Calculated properties

r²SCAN run on dolomite-type MgSn(BO3)2, neutral Sn vacancy defect, Sn-rich regime finished: formation energy = 12.4 eV
r²SCAN run on CrNb4S8 (P63/mmc), neutral Nb vacancy, site 2b at 0 0 0.25, Nb-rich (remark: ends as Cr on Nb's site beside a vacancy of Cr) finished: formation energy = 4.2 eV